Q: What does LDA give for orthorhombic Sr4Ag3Ga (space group #25)?
A: The cell volume per atom is 28.7 A^3/atom.